DFT results

- Tl2SnTe2 in #8, pair: Sn Tl: a learned potential, in random cells that it relaxed and DFT didn't MLIP ordering energy (MLIP-relaxed cells, no DFT relaxation) 20 meV atom⁻¹
- LaPt4Cd in F-43m, pair: Cd La: a learned potential, in random cells that it relaxed and DFT didn't MLIP ordering energy (MLIP-relaxed cells, no DFT relaxation) 84 meV atom⁻¹